DFT results

formula, symmetry, theory, remark, formation energy [eV/atom]
Ta3Hf5Si8, "Pmm2, orthorhombic", PET-OMat-S (machine-learned potential), -, -0.36
Ni4CuAl5, "P4/m, tetragonal", SevenNet-0 (machine-learned potential), -, -0.59
HoCo6Ga6, "Immm, orthorhombic", DFT (PBE), -, -0.33
In2B2SbAs2P, "Pmm2, orthorhombic", PET-OMat-S (machine-learned potential), -, 0.24
PdZnAl6, Pmmm, r2SCAN meta-GGA, doubtful: it includes the strain energy of another functional's geometry, -0.20
TaRu6N7, R-3, optB88-vdW, doubtful: it includes the strain energy of another functional's geometry, 0.08
Ba2FeHg2F10, C2/m, PBE+U, -, -2.83
CuGaO2 (copper(I) gallium oxide), "Cmc2_1, orthorhombic", DFT (PBE), doubtful: it includes the strain energy of another functional's geometry, -1.02